First-principles data

Crystal	Space group	System	Method	Remark	Electronic density of states near the Fermi level (within about 0.4 eV) [states/eV per atom]
InSnBi	F$\bar{4}$3m	-	DFT (PBEsol)	doubtful	0.291
CaRuPtSi$_{2}$	I$\bar{4}$m2	neutral calcium on the platinum site, 25-atom cell	hybrid DFT (HSE06)	-	0.324